ordered Hf$_{0.5}$Ti$_{0.5}$Te$_{2}$ in P2/m, at a pressure of 4.5 GPa
functional: DFT (LDA)
D(E) averaged from about 0.2 eV below to about 0.2 eV above E$_{F}$: 0.389 states/eV per atom

1T-PdS2 in P-3m1
functional: vdW-DF2
D(E) averaged from about 0.2 eV below to about 0.2 eV above E$_{F}$: 0.253 states/eV per atom
average band velocity magnitude at E$_{F}$: 2.911 10⁵ m/s

HfAs in P4/nmm
functional: AM05
D(E) averaged from about 0.2 eV below to about 0.2 eV above E$_{F}$: 0.410 states/eV per atom
average band velocity magnitude at E$_{F}$: 6.552 10⁵ m/s

PtPb$_{2}$ in Fm-3m
functional: DFT-r2SCAN
D(E) averaged from about 0.2 eV below to about 0.2 eV above E$_{F}$: 0.465 states/eV per atom
average band velocity magnitude at E$_{F}$: 9.218 10⁵ m/s

ordered ZrS$_{0.5}$SeTe$_{0.5}$ in Cm, [010] axis strained uniaxially by -1.5%
functional: r²SCAN+D3(BJ)
D(E) averaged from about 0.2 eV below to about 0.2 eV above E$_{F}$: 0.080 states/eV per atom
ΔE vs. the undeformed cell: 1.964 meV/atom
longitudinal stress in uniaxial tension (+) or compression (−): -1.500 GPa

Sc3AlSi2 in Immm, +3.38% shear strain between [100] and [010]
functional: DFT-r2SCAN
D(E) averaged from about 0.2 eV below to about 0.2 eV above E$_{F}$: 0.549 states/eV per atom
ΔE vs. the undeformed cell: 7.015 meV/atom
τ: 3.543 GPa

Ag$_{2}$Ni$_{3}$In in R-3m, cell parameters taken from Mg$_{2}$Ni$_{3}$In
functional: DFT-PBEsol
D(E) averaged from about 0.2 eV below to about 0.2 eV above E$_{F}$: 0.790 states/eV per atom
polarization-averaged intraband plasma energy: 3.736 eV
bare in-plane plasma frequency ω$_{p}$,ab: 3.617 eV
Drude plasma frequency for light polarized along c: 3.962 eV
directionally averaged resistivity–mean free path product: 11.85 10⁻¹⁶ Ω m²
resistivity–mean free path product in the basal plane: 11.85 10⁻¹⁶ Ω m²

TiMoSi$_{2}$ in Pmm2
functional: DFT-PBEsol
D(E) averaged from about 0.2 eV below to about 0.2 eV above E$_{F}$: 0.463 states/eV per atom
average band velocity magnitude at E$_{F}$: 5.231 10⁵ m/s
G$_{Hill}$: 81.40 GPa
aggregate Young's modulus Y (VRH): 211.7 GPa
polarization-averaged intraband plasma energy: 5.366 eV
directionally averaged resistivity–mean free path product: 10.53 10⁻¹⁶ Ω m²

VIr$_{2}$Zn in P4/mmm, at a pressure of 8 GPa
functional: TM
D(E) averaged from about 0.2 eV below to about 0.2 eV above E$_{F}$: 0.730 states/eV per atom
average band velocity magnitude at E$_{F}$: 5.086 10⁵ m/s

BaGeO in R-3m, cell parameters taken from BaGeF
functional: DFT-r2SCAN
D(E) averaged from about 0.2 eV below to about 0.2 eV above E$_{F}$: 0.325 states/eV per atom

Heusler NbNi$_{2}$Ga in Fm-3m
functional: DFT-PBEsol
D(E) averaged from about 0.2 eV below to about 0.2 eV above E$_{F}$: 0.608 states/eV per atom
average band velocity magnitude at E$_{F}$: 3.217 10⁵ m/s

BaAgZn$_{2}$Ga in Imm2, at a pressure of 2 GPa
functional: HISS+SOC
D(E) averaged from about 0.2 eV below to about 0.2 eV above E$_{F}$: 0.328 states/eV per atom

AgNi$_{2}$VS$_{4}$ in P-42m, [110] axis strained uniaxially by -1.2%
functional: optB86b-vdW
D(E) averaged from about 0.2 eV below to about 0.2 eV above E$_{F}$: 0.795 states/eV per atom
spin polarisation of the electronic states near the Fermi level: -50.64 %
largest atomic spin magnetic moment: 0.532 Bohr magnetons

Cr$_{3}$Si in Pm-3n
functional: DFT-HSE06
D(E) averaged from about 0.2 eV below to about 0.2 eV above E$_{F}$: 0.502 states/eV per atom

Cu$_{2}$Ni$_{3}$Sn$_{2}$ in R-3m
functional: DFT-PBEsol
D(E) averaged from about 0.2 eV below to about 0.2 eV above E$_{F}$: 0.497 states/eV per atom
G$_{Hill}$: 23.99 GPa
aggregate Young's modulus Y (VRH): 67.98 GPa
C11: 232.4 GPa
C12: 144.6 GPa
C13: 61.76 GPa

La$_{2}$PdIrIn$_{4}$ in Amm2
functional: BEEF-vdW
D(E) averaged from about 0.2 eV below to about 0.2 eV above E$_{F}$: 0.663 states/eV per atom